Compound, Space group, Case, Method, Remark, Highest zone-center phonon frequency [cm-1]
ordered Mg0.6Zn0.4O, C2/m, -, r2SCAN, without LO-TO splitting, 573
KAcPb2Se4, I4/mmm, -, SevenNet-l3i5 (machine-learned potential), without LO-TO splitting, 170
CsInMo2O8, P-3m1, in the unit cell of RbInMo2O8, r2SCAN, without LO-TO splitting, 1001
MgCoGe, P4/nmm, +0.75% biaxial strain in the (001) plane, r2SCAN, without LO-TO splitting, 293